First-principles data

1. pristine monoclinic HfO2(001), surface O atom (bonded to Hf, and to Ge of the adsorbate; 0.6 Å above the adsorbate-free surface's top heavy atom) beside reacted GeH4 (split into GeH3 (on O) and H (on Hf)), adsorbed at an areal density of 0.95/nm²: PBEsol ΔSCF on r2SCAN+rVV10 geometries (remark: its lab check passed, but had no case like this; the surface is metastable, as it has a lower form; other products may be lower) EB(O 1s) (adsorbate-free surface E_vac = 0, calibrated to one experimental line) 536.31 eV, O 1s binding energy shift relative to the substrate peak 0.13 eV
2. α-cristobalite SiO2(101) slab with single (Q3) silanols at a coverage of 4.9 nm⁻², O atom (bonded to C and Zr; one of 4 alike) of intact adsorbed Zr(OiPr)4, adsorbed at an areal density of 0.61/nm²: PBEsol ΔSCF on r2SCAN+rVV10 geometries (remark: its lab check passed, but had no case like this; at best metastable, as a reacted form is lower) EB(O 1s) (adsorbate-free surface E_vac = 0, calibrated to one experimental line) 536.26 eV, O 1s binding energy shift relative to the substrate peak -1.69 eV